Computed values

[SevenNet-0 (machine-learned potential)] LiBa5Nb4O15 (R-3m), N substituting for O (site 1 of 3), 1 in 15: ΔE_sub = 3.24 eV
[r²SCAN+SOC] Y3CuAl3 (P-1), Ga substituting for Al (next to 2 Al), 1 in 12 (remark: doubtful: it includes the strain energy of another functional's geometry): ΔE_sub = -0.66 eV
[DFT-r2SCAN] C49 Si2Zr, point defect Mn_{Si} (next to 2 Si and 6 Zr), substitution level 1/36: ΔE_sub = 0.89 eV
[DFT-HSE06] Au4Ba2Ga3Sb (P-4m2), point defect Sn_{Sb}, substitution level 1/4: ΔE_sub = 0.00 eV
[DFT (LDA)] MgP2H10O10 (P-1), Ge substituting for P, 1 in 4 (remark: doubtful: it includes the strain energy of another functional's geometry): ΔE_sub = 4.25 eV
[DFT-PBEsol] γ-Ni, point defect Re_{Ni}, substitution level 1/27: ΔE_sub = 0.07 eV
[DFT-r2SCAN] La2O12W3 (C2/c), point defect Cr_{W} (4-fold site), substitution level 1/6: ΔE_sub = 2.05 eV
[DFT-PBEsol] A15 Mo3Sn (Pm-3n), point defect Pb_{Sn}, substitution level 1/8: ΔE_sub = 1.54 eV